We ran r2SCAN on Pb3Sn2CdS6 (space group C2/m) (remark: without LO-TO splitting) and found that its highest Γ-point phonon frequency is 243 cm⁻¹. We ran r2SCAN on FeNi4 (space group I4/m, #87) (remark: without LO-TO splitting) and found that its highest Γ-point phonon frequency is 266 cm⁻¹. We ran GFN1-xTB (tight binding) on Ga2AlAs3 (space group I-4m2, #119) (-2.4% biaxial strain in the (001) plane) (remark: without LO-TO splitting) and found that its highest Γ-point phonon frequency is 351 cm⁻¹. When Nb2GeAs3 (space group P-4m2) is calculated with PBEsol (remark: without LO-TO splitting), the highest Γ-point phonon frequency is 286 cm⁻¹. We ran MACE-MPA-0+D3(BJ) (machine-learned potential) on CaZrTi2O7 (space group C2, #5) (remark: without LO-TO splitting) and found that its highest Γ-point phonon frequency is 804 cm⁻¹. We ran MACE-MPA-0 (machine-learned potential) on Pb2Hg2SeTe3 (space group Cm, #8) (remark: without LO-TO splitting) and found that its highest Γ-point phonon frequency is 140 cm⁻¹. When FePdNi (space group C2/m, #12) is calculated with MACE-MPA-0 (machine-learned potential) (remark: without LO-TO splitting), the highest Γ-point phonon frequency is 223 cm⁻¹. We ran PET-OMAD-S (machine-learned potential) on Au2MoO4 (space group Fd-3m, #227) (remark: without LO-TO splitting) and found that its highest Γ-point phonon frequency is 808 cm⁻¹. When TiCo4Pt (space group F-43m, #216) is calculated with SevenNet-l3i5 (machine-learned potential) (remark: without LO-TO splitting), the highest Γ-point phonon frequency is 362 cm⁻¹. We ran MACE-MPA-0 (machine-learned potential) on SrVB4 (space group P6/mmm, #191) (remark: without LO-TO splitting) and found that its highest Γ-point phonon frequency is 718 cm⁻¹. When C24H10F24N10Rh2 (space group P-1, #2) is calculated with SevenNet-l3i5+D3(BJ) (machine-learned potential) (remark: without LO-TO splitting), the highest Γ-point phonon frequency is 3110 cm⁻¹. We ran PBEsol on Cs2KInCl4 (space group Cm, #8) (remark: without LO-TO splitting) and found that its highest Γ-point phonon frequency is 147 cm⁻¹. We ran PBEsol on Mo3P2 (space group P4/mbm, #127) (remark: without LO-TO splitting) and found that its highest Γ-point phonon frequency is 419 cm⁻¹. When Zr2V2CN3 (space group Cmmm, #65) is calculated with MACE-MPA-0 (machine-learned potential) (remark: without LO-TO splitting), the highest Γ-point phonon frequency is 687 cm⁻¹. We ran r2SCAN on TiCuFeAl (space group F-43m) (remark: without LO-TO splitting) and found that its highest Γ-point phonon frequency is 327 cm⁻¹. When Ga2B2N3As (space group R3m, #160) is calculated with PET-OMAD-S (machine-learned potential) (remark: without LO-TO splitting), the highest Γ-point phonon frequency is 1096 cm⁻¹. When CsBiS2 (space group R3m) is calculated with PET-MAD-S 1.6 (machine-learned potential) (remark: without LO-TO splitting), the highest Γ-point phonon frequency is 245 cm⁻¹. When La2YBiTe2 (space group Imm2) is calculated with PBEsol (remark: without LO-TO splitting), the highest Γ-point phonon frequency is 158 cm⁻¹. When Li4Pb2S5O (space group Cm, #8) is calculated with PBEsol (remark: without LO-TO splitting), the highest Γ-point phonon frequency is 441 cm⁻¹. We ran PBEsol on LaCuGe (space group P-6m2) (+1.5% biaxial strain in the (0001) plane, other dimensions held) (remark: without LO-TO splitting) and found that its highest Γ-point phonon frequency is 205 cm⁻¹. When Hg2CdSTe2 (space group I-4m2, #119) is calculated with PET-MAD-S 1.6 (machine-learned potential) (remark: without LO-TO splitting), the highest Γ-point phonon frequency is 208 cm⁻¹. When MnCo3Fe2Ni2 (space group P-4m2, #115) is calculated with PET-OMat-S (machine-learned potential) (remark: not the ground state; without LO-TO splitting), the highest Γ-point phonon frequency is 293 cm⁻¹. When V2MoIr9 (space group P4/mmm, #123) is calculated with SevenNet-0 (machine-learned potential) (remark: without LO-TO splitting), the highest Γ-point phonon frequency is 230 cm⁻¹. When CaMgIn2Al (space group I-4m2) is calculated with MACE-MPA-0 (machine-learned potential) (remark: without LO-TO splitting), the highest Γ-point phonon frequency is 216 cm⁻¹. When Ru4PtCu3Al8 (space group Amm2) is calculated with PET-OMat-S (machine-learned potential) (remark: without LO-TO splitting), the highest Γ-point phonon frequency is 387 cm⁻¹. We ran r2SCAN on MgSbF5 (space group Immm, #71) (remark: without LO-TO splitting) and found that its highest Γ-point phonon frequency is 607 cm⁻¹. We ran AM05 on CsRbHg2SbP (space group P-3m1, #164) (remark: without LO-TO splitting) and found that its highest Γ-point phonon frequency is 174 cm⁻¹. When Ge2H7N3O2 (space group P-1) is calculated with rVV10 (remark: without LO-TO splitting), the highest Γ-point phonon frequency is 3189 cm⁻¹. We ran MACE-MPA-0 (machine-learned potential) on La2Ir3Pd4 (space group Fmmm) (remark: without LO-TO splitting) and found that its highest Γ-point phonon frequency is 177 cm⁻¹. When LiAg4Zn4 (space group I4/mmm, #139) is calculated with MACE-MPA-0 (machine-learned potential) (remark: without LO-TO splitting), the highest Γ-point phonon frequency is 357 cm⁻¹. We ran PBEsol on MgZn5S4Te2 (space group R3, #146) (remark: without LO-TO splitting) and found that its highest Γ-point phonon frequency is 312 cm⁻¹. We ran PBEsol on GeSi5 (space group P-3m1) (+2% uniaxial strain along [0001], other dimensions held) (remark: without LO-TO splitting) and found that its highest Γ-point phonon frequency is 493 cm⁻¹.